First-principles data

Formula  System  Theory  Remark  Result
a-In-Zn-O (cation ratio In:Zn = 1:5)  Zn atom (neighbours O at 1.99, 2.00 and 2.04 Å; H at 1.66 Å; nearest metal Zn at 2.97 Å; 1.66 Å from the defect) at interstitial H (charge -1; as H on metal; nearest metals Zn at 1.7 Å, Zn at 1.7 Å, In at 2.7 Å, In at 3.0 Å and Zn at 3.0 Å)  r2SCAN  such values missed their lab check; a learned potential made the glass; usually not the lowest form at this charge  QCC C_Q for Zn-67 -18.1 MHz; quadrupolar asymmetry parameter η_Q 0.48
a-In–Ga–Zn–O with cation ratio In:Ga:Zn = 1:1:2  Zn atom (bonded to 4 O at 1.94 to 1.99 Å), pristine, quenched model 2  r2SCAN  such values missed their lab check; a learned potential made the glass  QCC C_Q for Zn-67 10.1 MHz; quadrupolar asymmetry parameter η_Q 0.80
low-density a-InGaZnO₄ model with ρ = 5.53 g·cm⁻³  Zn atom (bonded to 4 O; 3.38 Å from the defect) at an O vacancy holding one H (charge +1; as H on metal; the missing O was bonded to 2 In and 1 Zn; nearest metals In at 2.1 Å, In at 2.1 Å, Zn at 2.7 Å, Zn at 3.6 Å and Zn at 3.6 Å)  HSE06 on r²SCAN geometries  such values missed their lab check; a learned potential made the glass  QCC C_Q for Zn-67 -21.0 MHz
a-Ga-Zn-O (cation ratio Ga:Zn = 1:1)  Zn atom (bonded to 4 O; 2.27 Å from the defect) at interstitial H (charge -1; as a hydroxyl; nearest metals Zn at 2.3 Å, Ga at 2.3 Å, Ga at 2.5 Å, Ga at 3.2 Å and Zn at 3.3 Å)  HSE06 on r²SCAN geometries  such values missed their lab check; a learned potential made the glass; it may ionize in a larger cell; metals trap two of the electrons, and in HSE06 such forms are almost never as stable as charge +1; includes a lasting rearrangement of the glass  QCC C_Q for Zn-67 -22.7 MHz
amorphous In-Ga-Zn oxide (In:Ga:Zn = 1:3:2)  Zn atom (bonded to 6 O; to 4 O without the defect; 3.70 Å from the defect) at an O vacancy (charge +2; the missing O was bonded to 1 In, 1 Ga and 1 Zn; nearest metals Zn at 1.7 Å, Ga at 2.0 Å, In at 2.3 Å, Ga at 2.6 Å and Ga at 2.8 Å)  LAK on r²SCAN geometries  such values missed their lab check; a learned potential made the glass  QCC C_Q for Zn-67 23.4 MHz
a-Ga-Zn-O (cation ratio Ga:Zn = 1:5)  Zn atom (bonded to 4 O; 3.19 Å from the defect) at an O vacancy (charge +2; the missing O was bonded to 1 Ga and 3 Zn; nearest metals Zn at 2.3 Å, Zn at 2.4 Å, Ga at 2.7 Å, Zn at 2.7 Å and Zn at 3.2 Å)  HSE06 on r²SCAN geometries  such values missed their lab check; a learned potential made the glass  QCC C_Q for Zn-67 -11.8 MHz
a-In-Zn-O (cation ratio In:Zn = 1:2)  Zn atom (bonded to 5 O; 3.34 Å from the defect) at an O vacancy holding one H (charge -1; as H on metal; the missing O was bonded to 2 In and 2 Zn; nearest metals Zn at 1.9 Å, Zn at 2.0 Å, In at 2.2 Å, In at 2.4 Å and Zn at 3.3 Å)  r2SCAN  such values missed their lab check; a learned potential made the glass; it may ionize in a larger cell; metals trap two of the electrons, and in HSE06 such forms are almost never as stable as charge +1; the sign means little, as η is near 1  QCC C_Q for Zn-67 17.8 MHz; quadrupolar asymmetry parameter η_Q 0.91
amorphous In-Ga-Zn oxide (In:Ga:Zn = 5:1:6)  Zn atom (bonded to 5 O; 3.96 Å from the defect) at an O vacancy holding one H (charge -1; as H on metal; the missing O was bonded to 2 In and 2 Zn; nearest metals Zn at 2.0 Å, Zn at 2.1 Å, In at 2.1 Å, In at 2.3 Å and In at 3.7 Å)  r2SCAN  such values missed their lab check; a learned potential made the glass; metals trap two of the electrons, and in HSE06 such forms are almost never as stable as charge +1; includes a lasting rearrangement of the glass; the sign means little, as η is near 1  QCC C_Q for Zn-67 -25.7 MHz; quadrupolar asymmetry parameter η_Q 0.96
a-In–Ga–Zn–O with cation ratio In:Ga:Zn = 3:1:2  Zn atom (bonded to 4 O at 1.91 to 2.09 Å), pristine, quenched model 4  HSE06 on r²SCAN geometries  such values missed their lab check; a learned potential made the glass; the sign means little, as η is near 1  QCC C_Q for Zn-67 -23.6 MHz
a-In–Ga–Zn–O with cation ratio In:Ga:Zn = 1:1:4  Zn atom (bonded to 5 O; 3.32 Å from the defect) at interstitial H (charge +1; as a hydroxyl; nearest metals Zn at 2.3 Å, Ga at 2.4 Å, Ga at 2.7 Å, Zn at 2.8 Å and Zn at 3.2 Å)  r2SCAN  such values missed their lab check; a learned potential made the glass; includes a lasting rearrangement of the glass  QCC C_Q for Zn-67 -13.3 MHz; quadrupolar asymmetry parameter η_Q 0.36
amorphous In-Ga-Zn oxide (In:Ga:Zn = 1:3:6)  Zn atom (bonded to 4 O; 2.79 Å from the defect) at interstitial H (charge -1; as H on metal; nearest metals Zn at 1.6 Å, Ga at 2.4 Å, Zn at 2.8 Å, Zn at 2.9 Å and Zn at 3.0 Å)  LAK on r²SCAN geometries  such values missed their lab check; a learned potential made the glass; usually not the lowest form at this charge  QCC C_Q for Zn-67 27.8 MHz
amorphous Ga-Zn oxide (Ga:Zn = 1:2)  Zn atom (bonded to 4 O; 2.87 Å from the defect) at an O vacancy holding one H (charge +1; as H on metal; the missing O was bonded to 2 Ga and 1 Zn; nearest metals Ga at 1.7 Å, Zn at 2.9 Å, Ga at 3.0 Å, Zn at 3.4 Å and Zn at 3.4 Å)  r2SCAN  such values missed their lab check; a learned potential made the glass; the sign means little, as η is near 1  QCC C_Q for Zn-67 9.7 MHz; quadrupolar asymmetry parameter η_Q 0.90
amorphous In-Ga-Zn oxide (In:Ga:Zn = 4:2:3)  Zn atom (bonded to 4 O; 2.45 Å from the defect) at interstitial H (charge -1; as a hydroxyl; nearest metals Zn at 2.5 Å, In at 2.5 Å, In at 2.5 Å, In at 2.7 Å and Zn at 2.9 Å)  HSE06 on r²SCAN geometries  such values missed their lab check; a learned potential made the glass; it may ionize in a larger cell; metals trap two of the electrons, and in HSE06 such forms are almost never as stable as charge +1  QCC C_Q for Zn-67 28.0 MHz
amorphous In-Ga-Zn oxide (In:Ga:Zn = 2:2:1)  Zn atom (bonded to 4 O; 2.60 Å from the defect) at interstitial H (charge +1; as a hydroxyl; nearest metals Ga at 2.5 Å, Zn at 2.6 Å, In at 2.8 Å, In at 2.8 Å and In at 3.0 Å)  LAK on r²SCAN geometries  such values missed their lab check; a learned potential made the glass  QCC C_Q for Zn-67 -19.5 MHz
amorphous In-Zn oxide (In:Zn = 1:1)  Zn atom (bonded to 4 O; 3.96 Å from the defect) at an O vacancy (charge 0; the missing O was bonded to 2 In and 1 Zn; nearest metals In at 1.7 Å, Zn at 2.0 Å, In at 2.2 Å, In at 3.1 Å and Zn at 3.8 Å)  LAK on r²SCAN geometries  such values missed their lab check; a learned potential made the glass  QCC C_Q for Zn-67 -14.0 MHz
amorphous In-Ga-Zn oxide (In:Ga:Zn = 5:1:3)  Zn atom (neighbours O at 1.90, 1.94, 1.99 and 2.02 Å; nearest metal Zn at 2.95 Å; 2.53 Å from the defect) at interstitial H (charge +1; as a hydroxyl; nearest metals Ga at 2.4 Å, Zn at 2.5 Å, Zn at 2.6 Å, Zn at 3.1 Å and Ga at 3.2 Å)  LAK on r²SCAN geometries  such values missed their lab check; a learned potential made the glass; includes a lasting rearrangement of the glass; the sign means little, as η is near 1  QCC C_Q for Zn-67 -18.8 MHz; quadrupolar asymmetry parameter η_Q 0.98